{"compound": "Li2CdGeO4", "space_group": "No. 31", "method": "r2SCAN meta-GGA", "r2SCAN-BTE phonon thermal conductivity at 300 K, maximised over all directions [W m⁻¹ K⁻¹]": 10.33}